DFT (r2SCAN) run on amorphous In-Ga-Zn oxide (In:Ga:Zn = 4:1:1), O atom (bonded to 4 In; 2.38 Å from the defect) at an O vacancy (charge +2; the missing O was bonded to 4 In; nearest metals In at 2.2 Å, In at 2.2 Å, In at 2.7 Å, In at 3.4 Å and In at 3.7 Å) (remark: such values missed their lab check; a learned potential made the glass; includes a lasting rearrangement of the glass) finished: quadrupole coupling C_Q of ¹⁷O = -3.04 MHz, field-gradient asymmetry η = 0.85
HSE06 on r2SCAN geometries run on amorphous InGaZnO_x (In/Ga/Zn molar ratio 2/1/1), O atom (bonded to 1 In and 2 Zn; 3.98 Å from the defect) at interstitial H (charge +1; as a hydroxyl; nearest metals In at 2.6 Å, Ga at 2.6 Å, In at 2.7 Å, Ga at 2.8 Å and In at 2.8 Å) (remark: such values missed their lab check; a learned potential made the glass) finished: quadrupole coupling C_Q of ¹⁷O = 4.40 MHz
DFT (r2SCAN) run on amorphous In-Ga-Zn oxide (In:Ga:Zn = 1:1:2), O atom (bonded to 2 In and 2 Zn; 3.76 Å from the defect) at interstitial H (charge +1; as a hydroxyl; nearest metals Ga at 2.4 Å, Zn at 2.5 Å, Zn at 2.6 Å, Zn at 2.8 Å and Ga at 2.9 Å) (remark: such values missed their lab check; a learned potential made the glass) finished: quadrupole coupling C_Q of ¹⁷O = -1.91 MHz, field-gradient asymmetry η = 0.81
LAK on r2SCAN geometries run on amorphous InGaZnO_x (In/Ga/Zn molar ratio 4/2/3), O atom (bonded to 2 In and 1 Zn; to 1 In, 1 Ga and 1 Zn without the defect; 2.52 Å from the defect) at an O vacancy holding one H (charge -1; as H on metal; the missing O was bonded to 1 In, 1 Ga and 1 Zn; nearest metals Zn at 1.8 Å, In at 1.8 Å, In at 2.8 Å, In at 2.9 Å and Ga at 3.1 Å) (remark: such values missed their lab check; a learned potential made the glass; metals trap two of the electrons, and in HSE06 such forms are almost never as stable as charge +1) finished: quadrupole coupling C_Q of ¹⁷O = 1.74 MHz
LAK on r2SCAN geometries run on a-In-Ga-O (cation ratio In:Ga = 1:1), O atom (bonded to 1 In and 2 Ga; 3.59 Å from the defect) at an O vacancy (charge +2; the missing O was bonded to 1 In and 2 Ga; nearest metals Ga at 1.8 Å, In at 2.3 Å, Ga at 2.7 Å, Ga at 2.8 Å and In at 3.2 Å) (remark: such values missed their lab check; a learned potential made the glass; includes a lasting rearrangement of the glass) finished: quadrupole coupling C_Q of ¹⁷O = 4.24 MHz
HSE06 on r2SCAN geometries run on amorphous InGaZnO_x (In/Ga/Zn molar ratio 3/1/2), O atom (bonded to 3 In and 1 Zn; 3.18 Å from the defect) at interstitial H (charge -1; as H on metal; nearest metals In at 1.8 Å, In at 2.0 Å, In at 2.8 Å, In at 3.0 Å and In at 3.4 Å) (remark: such values missed their lab check; a learned potential made the glass; usually not the lowest form at this charge; includes a lasting rearrangement of the glass) finished: quadrupole coupling C_Q of ¹⁷O = -3.69 MHz
HSE06 on r2SCAN geometries run on amorphous In-Ga oxide (In:Ga = 1:2), O atom (bonded to 3 In; to 3 In and 1 Ga without the defect; 2.98 Å from the defect) at an O vacancy holding two H (charge +2; as one H on metal and a hydroxyl; the missing O was bonded to 1 In and 2 Ga; nearest metals Ga at 1.8 Å, In at 2.1 Å, Ga at 2.2 Å, In at 3.3 Å and Ga at 3.6 Å) (remark: such values missed their lab check; a learned potential made the glass; the structure isn't a minimum in HSE06) finished: quadrupole coupling C_Q of ¹⁷O = -2.55 MHz
LAK on r2SCAN geometries run on a-Ga-Zn-O (cation ratio Ga:Zn = 2:1), O atom (bonded to 1 Ga and 2 Zn at 1.82 to 1.93 Å), defect-free, quenched sample 1 (remark: such values missed their lab check; a learned potential made the glass) finished: quadrupole coupling C_Q of ¹⁷O = 4.57 MHz
r2SCAN with semicore states run on InGaZnO4 (amorphous, quench rate = 270 K/ps), O atom (bonded to 2 In and 1 Ga at 2.00 to 2.15 Å), defect-free, quenched sample 7 (remark: such values missed their lab check; a learned potential made the glass) finished: quadrupole coupling C_Q of ¹⁷O = 5.27 MHz
r2SCAN with semicore states run on a-In-Zn-O (cation ratio In:Zn = 1:3), O atom (bonded to 1 In and 4 Zn at 1.99 to 2.44 Å), defect-free, quenched sample 4 (remark: such values missed their lab check; a learned potential made the glass) finished: quadrupole coupling C_Q of ¹⁷O = 2.69 MHz
LAK on r2SCAN geometries run on amorphous InGaZnO_x (In/Ga/Zn molar ratio 3/2/1), O atom (bonded to 3 In; 3.03 Å from the defect) at an O vacancy holding one H (charge -1; as H on metal; the missing O was bonded to 2 In, 1 Ga and 1 Zn; nearest metals Ga at 2.1 Å, In at 2.1 Å, Zn at 2.4 Å, In at 2.5 Å and In at 3.6 Å) (remark: such values missed their lab check; a learned potential made the glass; metals trap two of the electrons, and in HSE06 such forms are almost never as stable as charge +1; includes a lasting rearrangement of the glass) finished: quadrupole coupling C_Q of ¹⁷O = 3.49 MHz
DFT (r2SCAN) run on Ga2O3 in the amorphous phase, O atom (bonded to 3 Ga at 1.83 to 2.01 Å), defect-free, quenched sample 3 (remark: such values missed their lab check; a learned potential made the glass) finished: quadrupole coupling C_Q of ¹⁷O = 5.91 MHz, field-gradient asymmetry η = 0.46
HSE06 on r2SCAN geometries run on amorphous InGaZnO_x (In/Ga/Zn molar ratio 5/1/6), O atom (bonded to 3 In and 1 Zn; to 2 In and 2 Zn without the defect; 3.80 Å from the defect) at interstitial H (charge -1; as a hydroxyl; nearest metals Zn at 2.4 Å, In at 2.6 Å, In at 2.8 Å, In at 2.9 Å and In at 3.1 Å) (remark: such values missed their lab check; a learned potential made the glass; metals trap two of the electrons, and in HSE06 such forms are almost never as stable as charge +1; includes a lasting rearrangement of the glass) finished: quadrupole coupling C_Q of ¹⁷O = 3.61 MHz
LAK on r2SCAN geometries run on a-In-Ga-O (cation ratio In:Ga = 3:1), O atom (bonded to 2 In and 2 Ga; 3.39 Å from the defect) at interstitial H (charge +1; as a hydroxyl; nearest metals In at 2.5 Å, In at 2.7 Å, In at 2.7 Å, Ga at 2.8 Å and Ga at 2.9 Å) (remark: such values missed their lab check; a learned potential made the glass; includes a lasting rearrangement of the glass) finished: quadrupole coupling C_Q of ¹⁷O = -3.14 MHz
LAK on r2SCAN geometries run on amorphous InGaZnO_x (In/Ga/Zn molar ratio 1/1/4), O atom (bonded to 1 In and 3 Zn; 3.80 Å from the defect) at an O vacancy holding two H (charge +2; as one H on metal and a hydroxyl; the missing O was bonded to 4 Zn; nearest metals Zn at 2.0 Å, Zn at 2.3 Å, Zn at 2.3 Å, Zn at 2.3 Å and Zn at 3.5 Å) (remark: such values missed their lab check; a learned potential made the glass) finished: quadrupole coupling C_Q of ¹⁷O = -2.33 MHz
DFT (r2SCAN) run on amorphous InGaZnO_x (In/Ga/Zn molar ratio 3/1/1), O atom (bonded to 2 In, 1 Ga and 1 Zn; to 3 In and 1 Ga without the defect; 3.57 Å from the defect) at interstitial H (charge -1; as a hydroxyl; nearest metals Ga at 2.3 Å, In at 2.5 Å, In at 2.5 Å, In at 2.8 Å and Ga at 2.9 Å) (remark: such values missed their lab check; a learned potential made the glass; it may ionize in a larger cell; metals trap two of the electrons, and in HSE06 such forms are almost never as stable as charge +1; includes a lasting rearrangement of the glass) finished: quadrupole coupling C_Q of ¹⁷O = 1.69 MHz, field-gradient asymmetry η = 0.70